DFT results

MgPb2SnTe4 (#10), Al on the Pb site (site 1 of 2), on 1 of 8 sublattice sites / r²SCAN+rVV10 (remark: doubtful) / total magnetic moment per cell 0.333 μB / maximum local spin moment 0.090 μB
calcium metagermanate (#15), neutral Ca-site vacancy (site 2 of 2), supercell of 40 atoms / DFT-PBEsol / total magnetic moment per cell 2 μB / maximum local spin moment 0.344 μB
21R-SiC (R3m), Se substituting for Si (site 1 of 7), 14.3% Se / r²SCAN+SOC (remark: doubtful: the moment doesn't fit the electron count, so bands are partly filled on this k-mesh) / total magnetic moment per cell 0.928 μB / maximum local spin moment 0.340 μB / maximum on-site orbital magnetic moment (absolute value) 0.001 μB
tetragonal LaVO4 (I41/amd), Sr substituting for La, 1 in 6 / DFT-PBEsol / total magnetic moment per cell 0.905 μB / maximum local spin moment 0.056 μB